DFT results

Formula & Space group & System & Functional & Remark & Result \\
\hline
2H-WSe2 & P63/mmc & Rh on W's site & r2SCAN+rVV10 & - & Q$_{Bader}$(Rh), q = +1 0.18 e; Q$_{Bader}$(Rh), q = -1 0.10 e; Q$_{Bader}$(Rh), q = -2 0.10 e \\
wurtzite GaN & P63mc & Rh on Ga's site & r²SCAN & - & Q$_{Bader}$(Rh), q = +2 1.21 e; Q$_{Bader}$(Rh), q = +1 1.07 e; Q$_{Bader}$(Rh), q = 0 0.91 e; Q$_{Bader}$(Rh), q = -1 0.72 e \\
α-Al$_{2}$O$_{3}$ & - & point defect Rh$_\text{Al}$ & r²SCAN & - & Q$_{Bader}$(Rh), q = +3 1.96 e; Q$_{Bader}$(Rh), q = +2 1.84 e; Q$_{Bader}$(Rh), q = +1 1.65 e; Q$_{Bader}$(Rh), q = 0 1.34 e; Q$_{Bader}$(Rh), q = -1 0.97 e; Q$_{Bader}$(Rh), q = -2 0.55 e \\
rutile SnO2 & P42/mnm & Rh on Sn's site & r²SCAN & - & Q$_{Bader}$(Rh), q = +1 1.90 e; Q$_{Bader}$(Rh), q = 0 1.73 e; Q$_{Bader}$(Rh), q = -1 1.47 e \\
Si & - & point defect Rh$_\text{Si}$ & r²SCAN & may be far off, from a poor partition & Q$_{Bader}$(Rh), q = +1 -1.34 e; Q$_{Bader}$(Rh), q = 0 -1.46 e; Q$_{Bader}$(Rh), q = -1 -1.47 e \\